Calculated properties

B2GP-PLYP-D3(BJ)//ωB97X-D3(BJ) run on loss of H⁻ from PHBr on gas-phase electron attachment to leave neutral PBr (remark: not checked against measurements) finished: thermochemical threshold Eth(0 K) = 2.45 eV
B2GP-PLYP-D3(BJ)//ωB97X-D3(BJ) run on gas-phase ion-pair formation e⁻ + Y(MeCp)2 → Y(MeCp)⁺ + MeCp⁻ + e⁻ (remark: not checked against measurements) finished: thermochemical threshold Eth(0 K) = 7.95 eV
ωB97M-V//ωB97X-D3(BJ) run on the gas-phase dissociative ionization e⁻ + PS → P⁺ + S + 2 e⁻ (remark: not checked against measurements) finished: thermochemical threshold Eth(0 K) = 14.86 eV
CCSD(T)//ωB97X-D3(BJ) run on the gas-phase ion-pair formation e⁻ + ZrCpH2 → ZrCpH⁺ + H⁻ + e⁻ (remark: not checked against measurements) finished: thermochemical threshold Eth(0 K) = 8.30 eV